Computed values

compound, system, functional, remark, result
non-crystalline Si3N4 with 4.3 surface NH2 and 4.3 surface NH per square nanometer, "reaction N-H* + Hf(OiPr)4 → N-Hf(OiPr)3* + iPrOH (Hf(OiPr)4 = tetraisopropoxohafnium) at a full inhibitor layer of acetylacetone (enol) (bound by Hacac + NH2* → C5H7O2* + NH3; 3.4 per nm²), less one molecule per cell,, lateral cell area 1.16 nm², under 10 Pa of gas", transition-state theory on r2SCAN+rVV10, "not checked against measurements; crowded by its periodic images; from a constrained structure, not a true saddle; its edge-sharing tetrahedra may be unusually reactive; one patch of a glass that a learned potential made; the slab has a lower form; with estimated vibrations", "log10 of the net rate per site in s⁻¹, ignoring competing reactions (150 °C) -22.4; log10 of the net rate per site in s⁻¹, ignoring competing reactions (250 °C) -19.3; log10 of the net rate per site in s⁻¹, ignoring competing reactions (350 °C) -17.2"
amorphous SiO2 with 4.1×10¹⁴ OH/cm², "reaction O-H* + Ru(EtCp)(dmpd) → O-Ru(dmpd)* + EtCpH (Ru(EtCp)(dmpd) = (2,4-dimethylpentadienyl)(ethylcyclopentadienyl)ruthenium), lateral cell area 1.45 nm², under 10 Pa of gas", transition-state theory on rev-vdW-DF2//r2SCAN+rVV10, "this method missed its lab check on sticking probabilities; an approximate top, which may be no true saddle; one patch of a glass that a learned potential made; the saddle may be that of another motion; the slab has a lower form; with estimated vibrations", "log10 of the net rate per site in s⁻¹, ignoring competing reactions (150 °C) -10.3; log10 of the net rate per site in s⁻¹, ignoring competing reactions (250 °C) -7.6; log10 of the net rate per site in s⁻¹, ignoring competing reactions (350 °C) -5.8; log10 of the net rate per site in s⁻¹, ignoring competing reactions (450 °C) -4.5"
bare (110) face of tungsten, "reaction [CH3S]* + HfCl4 → Cl* + [CH3S]HfCl3 at a full inhibitor layer of methanethiol (bound by MeSH → CH3S* + ½ H2; 8.1 per nm²), less one molecule per cell,, lateral cell area 1.48 nm², under 10 Pa of gas", transition-state theory on rev-vdW-DF2//r2SCAN+rVV10, not checked against measurements; a lower path may exist; the reference layer relaxed to a lower form; with estimated vibrations, "log10 of the net rate per site in s⁻¹, ignoring competing reactions (150 °C) -13.3; log10 of the net rate per site in s⁻¹, ignoring competing reactions (250 °C) -11.1; log10 of the net rate per site in s⁻¹, ignoring competing reactions (350 °C) -9.5"
amorphous HfO2 with 6.7×10¹⁴ OH/cm², "reaction [C5H9O2]* + Hf(NMe2)4 → NMe2* + [C5H9O2]Hf(NMe2)3* (Hf(NMe2)4 = tetrakis(dimethylamido)hafnium) at a full inhibitor layer of pivalic acid (bound by tBuCOOH + OH* → C5H9O2* + H2O; 3.3 per nm²), lateral cell area 1.19 nm², under 10 Pa of gas", transition-state theory on HSE06-D3(BJ)//r2SCAN+rVV10, "not checked against measurements; a chelated product may be lower; a higher saddle may lie on the way; a product has no bond to the surface, and might desorb; an unconfirmed saddle; one patch of a glass that a learned potential made; the product can fall back, so it assumes a further step that takes 1 s; with estimated vibrations", "log10 of the net rate per site in s⁻¹, ignoring competing reactions (150 °C) -25.9; log10 of the net rate per site in s⁻¹, ignoring competing reactions (250 °C) -24.4; log10 of the net rate per site in s⁻¹, ignoring competing reactions (350 °C) -23.8"
"TiN (100), bare", "reaction [C5H7O2]* + Ru(EtCp)2 → EtCp* + [C5H7O2]Ru(EtCp)* (Ru(EtCp)2 = bis(ethylcyclopentadienyl)ruthenium) at a full inhibitor layer of acetylacetone (enol) (bound by Hacac → C5H7O2* + ½ H2; 3.4 per nm²), lateral cell area 1.78 nm², under 10 Pa of gas", transition-state theory on optB88-vdW//r2SCAN+rVV10, "not checked against measurements; a structure isn't fully relaxed; a surface atom is drawn up, over an unknown barrier; from a constrained structure, not a true saddle; its electronic state is in doubt; the final products' energy is unknown; with estimated vibrations", "log10 of the net rate per site in s⁻¹, ignoring competing reactions (150 °C) -84.2; log10 of the net rate per site in s⁻¹, ignoring competing reactions (250 °C) -68.3; log10 of the net rate per site in s⁻¹, ignoring competing reactions (350 °C) -57.5"
amorphous Ta2O5 with 4.7×10¹⁴ OH/cm², "reaction Ru(tmm)(CO)3 → Ru(tmm)(CO)2* + CO (Ru(tmm)(CO)3 = tricarbonyl(trimethylenemethane)ruthenium) at a full inhibitor layer of aniline (bound by aniline + OH* → C6H6N* + H2O; 3.9 per nm²), lateral cell area 1.27 nm², under 10 Pa of gas", transition-state theory on optB88-vdW//r2SCAN+rVV10, "not checked against measurements; from a constrained structure, not a true saddle; one patch of a glass that a learned potential made; the final products' energy is unknown; the slab has a lower form; with estimated vibrations", "log10 of the net rate per site in s⁻¹, ignoring competing reactions (150 °C) -42.8; log10 of the net rate per site in s⁻¹, ignoring competing reactions (250 °C) -34.8; log10 of the net rate per site in s⁻¹, ignoring competing reactions (350 °C) -29.3"
bare (0001) face of ruthenium, "reaction C2H5S* → C2H5* + S* at a full inhibitor layer of ethanethiol (bound by EtSH → C2H5S* + ½ H2; 6.3 per nm²), 1.57 nm² surface unit cell", transition-state theory on r2SCAN+rVV10, "this method missed its lab check on layers' densities and losses; the loss may only thin the layer; the product can fall back, so it assumes a further step that takes 1 s; the products may lie far above their lowest places", "log10 of the net rate per site in s⁻¹, ignoring competing reactions (150 °C) 0.1; log10 of the net rate per site in s⁻¹, ignoring competing reactions (250 °C) 0.1; log10 of the net rate per site in s⁻¹, ignoring competing reactions (350 °C) 0.1; log10 of the net rate per site in s⁻¹, ignoring competing reactions (450 °C) 0.1"
bare (111) face of copper, "reaction HfCp(NMe2)3 → C11H22HfN3* + H* (by C-H scission; HfCp(NMe2)3 = (cyclopentadienyl)tris(dimethylamido)hafnium) at a full inhibitor layer of CF3COOH (bound by CF3COOH → C2O2F3* + ½ H2; 6.1 per nm²), lateral cell area 1.48 nm², under 10 Pa of gas", transition-state theory on r2SCAN+rVV10, "not checked against measurements; a higher saddle may lie on the way; a surface atom is drawn up, over an unknown barrier; an unconfirmed saddle; assumes that the H is carried off; the adsorbed precursor is ionized, so this holds only at about one per cell; the inhibitors move aside, over an unknown barrier; with estimated vibrations", "log10 of the net rate per site in s⁻¹, ignoring competing reactions (150 °C) -24.4; log10 of the net rate per site in s⁻¹, ignoring competing reactions (250 °C) -20.2; log10 of the net rate per site in s⁻¹, ignoring competing reactions (350 °C) -17.4"
amorphous Al2O3 with 7.2 OH per nm², "reaction SiMe3Cl → SiC3H9* + Cl* (SiMe3Cl = chlorotrimethylsilane), 1.11 nm² cell, gas at 10 Pa", transition-state theory on rev-vdW-DF2//r2SCAN+rVV10, "this method missed its lab check on sticking probabilities; one patch of a glass that a learned potential made; the product can fall back, so it assumes a further step that takes 1 s; the slab has a lower form; with estimated vibrations", "log10 of the net rate per site in s⁻¹, ignoring competing reactions (150 °C) -6.3; log10 of the net rate per site in s⁻¹, ignoring competing reactions (250 °C) -7.8; log10 of the net rate per site in s⁻¹, ignoring competing reactions (350 °C) -8.9; log10 of the net rate per site in s⁻¹, ignoring competing reactions (450 °C) -9.7"
bare (110) face of molybdenum, "reaction C4H4N* + H2 → pyrrole + H* at a full inhibitor layer of pyrrole (bound by pyrrole → C4H4N* + ½ H2; 4.6 per nm²), lateral cell area 1.54 nm², under 10 Pa of gas", transition-state theory on optB88-vdW//r2SCAN+rVV10, r2SCAN+rVV10 missed its lab check on layers' densities and losses; a higher saddle may lie on the way; the loss may only thin the layer, "log10 of the net rate per site in s⁻¹, ignoring competing reactions (150 °C) -5.4; log10 of the net rate per site in s⁻¹, ignoring competing reactions (250 °C) -3.8; log10 of the net rate per site in s⁻¹, ignoring competing reactions (350 °C) -2.7; log10 of the net rate per site in s⁻¹, ignoring competing reactions (450 °C) -1.9"